Calculated properties

Calculations on the first intermediate in the aqueous cleavage of the Sn-O bond of Sn(OH)3-OSi(OH)3 (a cluster model of a silicate of Sn) by F⁻ (3 further explicit waters, etchant at 1 mol/L, a path on which the metal first binds the new group; at this point: with the bond whole and a new group other than water on the metal) with B3LYP-D4/C-PCM yield an interatomic distance r(Sn-O) for the bond to the departing group of 2.044 angstrom, an internuclear separation R(Sn–F) of the new bond of 2.028 angstrom and a ∠(new bond, bond to LG) of 93 degrees.
Calculations on an O atom (bonded to 1 In, 1 Ga and 2 Zn; 2.60 Å from the defect) at an O vacancy (charge 0; the missing O was bonded to 1 In, 1 Ga and 2 Zn; nearest metals Ga at 1.5 Å, Zn at 1.5 Å, In at 2.2 Å, Zn at 2.5 Å and Zn at 3.6 Å) in a-InGaZnO₄ obtained at a quenching rate of 3 K ps⁻¹ with r2SCAN (remark: such values missed their lab check; a learned potential made the glass) yield a ¹⁷O QCC (C_Q) of -2.67 MHz and a ηQ of 0.82.